{"compound": "MgMoPt", "space_group": "F-43m", "method": "r2SCAN", "ΔHf [eV atom⁻¹]": -0.02}
{"compound": "Ag₂IrCl₆", "space_group": "R3̄", "method": "vdW-DF3-opt2", "ΔHf [eV atom⁻¹]": -0.63}